Computed values

Ac2CuSbS5 in Cmc21 was studied in r2SCAN, where its field gradient Vzz (Cu) equals 2.51 ×10²¹ V/m², its field gradient's asymmetry (Cu) equals 0.11, its quadrupole coupling size (Cu) equals 13.3 MHz, its highest NQR line (Cu) equals 6.68 MHz, its field gradient Vzz (Sb) equals -12.7 ×10²¹ V/m² and its field gradient's asymmetry (Sb) equals 0.28.
Within r2SCAN, HfAgGe in I4/mmm is found to have a volume of 18.1 Å³/atom.
Within r²SCAN+rVV10, YbAg3Cl6 in P-1 is found to have a largest spin moment within a sphere of 0.74 μB.
Within r2SCAN, ScNb4Ru5 in P4/mmm is found to have an interband ε2 (3 eV) of 27 and an interband ε2 (5 eV) of 18.
Within r2SCAN, MgWTe3O12 in P2 is found to have a volume of 13.6 Å³/atom.
Within r²SCAN+rVV10, ScPoBr in Pmmn is found to have a mean Bader charge (Sc) of 1.72 e, a mean Bader charge (Po) of -1.02 e and a mean Bader charge (Br) of -0.70 e.
Within r2SCAN, Mg2PdF8 in C2/m is found to have an electron density of states mass of 8.4 m_e, an effective density of conduction states at 300 K of 6.1e+20 per cm³, a distance to the next conduction band of 0.08 eV, a hole mass of 6.5 m_e, a hole density of states mass of 15 m_e and an effective density of valence states at 300 K of 1.4e+21 per cm³.
Within r²SCAN+rVV10, CsAgYCl5 in C2/c is found to have an electrons per atom (filled shells, Cs 5p) of 6.0, a band centre from the valence band top (filled shells, Cs 5p) of -6.62 eV, an electrons per atom (filled shells, Ag 4d) of 9.9, a band centre from the valence band top (filled shells, Ag 4d) of -1.49 eV, an electrons per atom (filled shells, Y 4d) of 1.6 and an electrons per atom (filled shells, Cl 3p) of 5.5.
Within HSE06, Ba3ScMo2O9 in Cm is found to have a sizes of the largest moments within atomic spheres (Mo) of 0.96 μB.
LaIrPtP2 in P4/nmm was studied in r2SCAN, where its elastic constant (C11) equals 252 GPa, its elastic constant (C12) equals 114 GPa, its elastic constant (C13) equals 128 GPa, its elastic constant (C33) equals 272 GPa, its elastic constant (C44) equals 79.7 GPa and its elastic constant (C66) equals 48.0 GPa.
Within r²SCAN+U shifted to the HSE06 gap, Li2TlCeBr6 in R3 is found to have a refractive index at long wavelengths of 1.79, an electronic permittivity of 3.22, a refractive index at 589 nm of 1.82, a birefringence at long wavelengths of 0.022, a birefringence at 589 nm of 0.023 and a Abbe number of 39.
Rb2Cr4O13 in P21/c was studied in r2SCAN, where its electron density of states mass equals 12 m_e, its effective density of conduction states at 300 K equals 1e+21 per cm³, its distance to the next conduction band equals 0.00 eV, its hole density of states mass equals 14 m_e, its effective density of valence states at 300 K equals 1.3e+21 per cm³ and its distance to the next valence band equals 0.00 eV.
Ba2LaTi2O7 in I4/mmm was studied in r²SCAN+U, where its states at the Fermi level equals 0.090 per eV per atom.
La3CoZn2 in Pnma was studied in r2SCAN, where its nearest neighbours (Co–Zn) equals 2.52 Å, its nearest neighbours (La–Co) equals 2.70 Å and its nearest neighbours (La–Zn) equals 3.08 Å.
SrAl2P2 in P63/mmc was studied in HSE06, where its calculated least direct gap equals 2.04 eV and its calculated band gap with spin-orbit coupling equals 0.68 eV.
W2MoS6 in P3m1 was studied in r²SCAN+rVV10 shifted to the HSE06 gap, where its refractive index at 589 nm (across c) equals 4.43 and its refractive index at 589 nm (along c) equals 2.95.
Within r2SCAN, Ca3Al2Ge3 in Cmcm is found to have a colour CIELAB (L*) of 76, a colour CIELAB (a*) of -2, a colour CIELAB (b*) of -5 and a colour CIELAB (C*) of 5.
C16H14O2 in P21212 was studied in r²SCAN+rVV10, where its mean Bader charge (C) equals 0.09 e, its mean Bader charge (H) equals 0.07 e and its mean Bader charge (O) equals -1.20 e.
Within r2SCAN, Na2TlCdF8 in Pmmm is found to have a plasma frequency of 1.18 eV, a rms Fermi velocity of 1.08 ×10⁵ m/s, a resistivity times mean free path of 41.6 ×10⁻¹⁶ Ω m², a lowest plasma frequency of 0.68 eV, a highest plasma frequency of 1.45 eV and a resistivity times mean free path along best axis of 29.7 ×10⁻¹⁶ Ω m².
Ti4AgIn in Cmmm was studied in r2SCAN, where its states at the Fermi level equals 0.58 per eV per atom.
PdGeTe in Pca21 was studied in r2SCAN, where its quadrupole coupling size (Ge) equals 41.7 MHz, its highest NQR line (Ge) equals 6.86 MHz, its field gradient Vzz (Te) equals -4.16 ×10²¹ V/m² and its field gradient's asymmetry (Te) equals 0.38.
Within r²SCAN+rVV10, Cs3Ag3Bi2 in R-3m is found to have an electron mass (in the ab plane) of 0.30 m_e and an electron mass (along c) of 0.73 m_e.
K4AuBr3 in Cmmm was studied in r²SCAN+rVV10 shifted to the HSE06 gap, where its refractive index at long wavelengths equals 1.77, its electronic permittivity equals 3.13, its refractive index at 589 nm equals 1.83, its birefringence at long wavelengths equals 0.016, its birefringence at 589 nm equals 0.030 and its Abbe number equals 16.
Within r²SCAN+rVV10, MgSb in Pbca is found to have an electron density of states mass of 1.4 m_e, an effective density of conduction states at 300 K of 4.2e+19 per cm³, a distance to the next conduction band of 0.18 eV, a hole mass of 0.57 m_e, a hole density of states mass of 1.1 m_e and an effective density of valence states at 300 K of 3e+19 per cm³.
Mn5As4 in Cmc21 was studied in r2SCAN, where its mean Bader charge (Mn) equals 0.86 e and its mean Bader charge (As) equals -1.08 e.
Ba2ZrTiO6 in Fm-3m was studied in r2SCAN, where its mean Bader charge (Ba) equals 1.57 e, its mean Bader charge (Zr) equals 2.61 e, its mean Bader charge (Ti) equals 2.35 e and its mean Bader charge (O) equals -1.35 e.
Within r2SCAN, C20H26Cl4F2N8P4 in P-1 is found to have a r2SCAN gap without the coupling of 3.82 eV.
Y2IrCu in P4/mmm was studied in r2SCAN, where its nearest neighbours (Y–Cu) equals 2.97 Å and its nearest neighbours (Y–Ir) equals 2.97 Å.
TaNbSn in I4mm was studied in r2SCAN, where its states at the Fermi level per eV per atom of its element (Ta 5d) equals 0.48, its states at the Fermi level per eV per atom of its element (Nb 4d) equals 0.54, its states at the Fermi level per eV per atom of its element (Sn 5s) equals 0.013 and its states at the Fermi level per eV per atom of its element (Sn 5p) equals 0.063.
Within HSE06, Cs3RbAu6S5 in P31m is found to have a calculated least direct gap of 3.12 eV, a calculated band gap with spin-orbit coupling of 2.99 eV and a calculated least direct gap with spin-orbit coupling of 3.03 eV.
Within r²SCAN+U+rVV10, RbMnI3 in P-1 is found to have a mean spins with what they induce (Mn) of 5 μB.
Within HSE06, RaGa(BO3)F2 in P63/m is found to have a calculated least direct gap of 7.22 eV, a calculated band gap with spin-orbit coupling of 6.85 eV and a calculated least direct gap with spin-orbit coupling of 7.14 eV.